First-principles data

[HSE06+rVV10 on r2SCAN+rVV10 geometries] single Li atom on free-standing monolayer 1H-WSe2 with a V_WSe3 vacancy complex (one W and three neighbouring Se, cut from the upper face), adatom arriving from the upper side, at its relaxed position, 77-atom periodic layer: ε_HOMO relative to E_vac on the atom's side = -5.14 eV, LUMO energy referenced to vacuum at the atom-bearing face = -4.47 eV
[r²SCAN] a-InGaZnO (In:Ga:Zn = 5:1:6), H atom (of a hydroxyl; nearest O at 1.002 and 1.61 Å; its O has Zn at 2.14 Å (which has 4 O), In at 2.20 Å (6 O), In at 2.40 Å (6 O)) at interstitial H (charge -1; as a hydroxyl; nearest metals In at 2.2 Å, Zn at 2.4 Å, Zn at 2.5 Å, In at 2.5 Å and In at 2.9 Å) (remark: such values missed their lab check, which had only other elements; a learned potential made the glass; metals trap two of the electrons, and in HSE06 such forms are almost never as stable as charge +1; includes a lasting rearrangement of the glass): ²H C_Q = 0.185 MHz, ηQ = 0.10
[RPBE] cluster of 2 Mo atoms on Cu(111), most stable cluster geometry obtained, surface reaction not included (remark: the same calculation in r2SCAN+rVV10 missed its lab check): per-atom dissociation energy of the supported cluster into isolated adatoms = 1.34 eV, single-atom removal energy, referenced to an isolated adatom on the surface = 2.68 eV, E_form per atom (vs. bulk metal) = 2.28 eV, average binding energy per atom of the supported cluster, free-atom reference (positive = bound) = 3.37 eV
[RPBE//rev-vdW-DF2] CCC/Ru(10-11) (remark: the same calculation in rev-vdW-DF2 missed its lab check): E_f (vs. CH4(g), H2(g)) = 4.75 eV
[ωB97M-V//ωB97X-D3(BJ)] gas-phase dissociation TiCl2(NMe2)2⁺ → TiCl2(NMe2) + NMe2⁺ (remark: not checked against measurements; a ground state's spin is unsure; the ion is taken intact, though it has a lower isomer): fragmentation energy at 0 K = 3.88 eV
[ωB97M-V//ωB97X-D3(BJ)] gas-phase ion-pair formation e⁻ + MoO(NMe2)2 → Mo(NMe2)2⁺ + O⁻ + e⁻ (remark: not checked against measurements): Eth (thermochemical, 0 K) = 11.10 eV
[r2SCAN+rVV10] monoclinic P21/c phase of Hf0.5Zr0.5O2 with 6.25% substitutional W on the cation sublattice, compensated by vacancies on 3.12% of the same sublattice, zero stress, one Zr15Hf14W2O64 special quasirandom structure (SQS): orientationally averaged static dielectric constant, clamped cell = 19.6, ε_min^S (static, smallest principal value) = 15.9, ε2^S (static, ε1^S ≤ ε2^S ≤ ε3^S, principal values) = 20.9, largest principal static εr at constant strain = 22.0
[HSE] model 2 of the SiO2/Si(001) interface, Si dangling bond (backed by three Si, a centre of the Pb family) near the interface, located in Si, interface 1 at a distance of 1.1 Å (remark: one site in one model; one charge is only metastable; this method failed its lab check): charge transition level above the Si VBM for +1 → 0, at the fixed geometry of the initial charge state = 0.11 eV, reorganisation energy released in charge state 0 after vertical charge transition from +1 = 0.19 eV, charge transition level above the Si VBM for 0 → +1, at the fixed geometry of the initial charge state = -0.23 eV, reorganisation energy released in charge state +1 after vertical charge transition from 0 = 0.15 eV, total mass-weighted displacement, +1/0 = 1.9 amu^½ Å
[r2SCAN+rVV10] free-standing (-201) nanosheet of β-Ga2O3 (C2/m) containing 6 layers of cations, hkl relative to a 12.2 Å × 3.0 Å × 5.8 Å cell, unpassivated (remark: not checked against measurements): surface energy γ (mean of both faces) = 1.29 J/m^2, energy relative to the bulk β (C2/m) phase = 301.1 meV per cation, magnitude of the vacuum potential step across the slab = 0.00 eV
[optB88-vdW//rev-vdW-DF2] the reaction NH3* → NH2* + H* on Mo(110) precovered with 7.1 CO per nm², 1.12 nm² cell (remark: not checked against measurements): surface reaction energy ΔE, each adsorbate in its own cell = -0.38 eV
[rev-vdW-DF2] adlayer of atomic Si on Si-terminated C49-TiSi2(021) (axes a < c < b), 1.36 nm² of surface per periodic cell (remark: not checked against measurements; at best metastable in rev-vdW-DF2): E_form per adsorbate (mean, 14.7 nm⁻², reference states SiH4(g), H2(g)) = -0.20 eV, E_form per adsorbate (mean, 18.4 nm⁻², reference states SiH4(g), H2(g)) = -0.02 eV
[r2SCAN+rVV10] amorphous Si3N4 surface with 4.3 NH2 nm⁻² and 4.3 NH nm⁻², reaction W(CO)6 → WC6O6* (in which the surface's Si-N bond parts), cell footprint 1.16 nm² (remark: one patch of a glass that a learned potential made; the slab has a lower form): partial charge of the reacting Si atom at the transition state from Bader analysis = 3.13 e, partial charge of the reacting N atom at the transition state from Bader analysis = -1.70 e, partial charge of the reacting C atom at the transition state from Bader analysis = 0.91 e, partial charge of the reacting O atom at the transition state from Bader analysis = -1.24 e